{"compound": "In2Ti3", "system": "(10-11) film, ~8 Å thick ({411} of the parent cubic lattice), outermost In replaced by Tl", "method": "optB86b-vdW", "density of electronic states g(E) within roughly 0.2 eV on either side of the Fermi level [states/eV per atom]": 1.309, "spin polarization around the Fermi energy [%]": -14.93, "maximum atom-resolved spin moment [μB]": 0.810}
{"compound": "(110) cubic AlPtFeHf surface", "space_group": "F-43m, No. 216", "system": "8.7 Å thin film", "method": "DFT-r2SCAN", "E_surf [J/m^2]": 1.8}
{"compound": "tetragonal HfCo2Si2", "space_group": "I4/mmm, No. 139", "system": "Hf-site La (La_Hf), 1 out of 5", "method": "DFT-PBEsol", "substitutional energy [eV]": 0.9}
{"compound": "(001) tetragonal NbTa4 surface", "space_group": "I4/m, No. 87", "system": "6.6 Å thin film", "method": "DFT-HSE06", "remark": "doubtful: it includes the strain energy of another functional's geometry", "E_surf [J/m^2]": 2.8}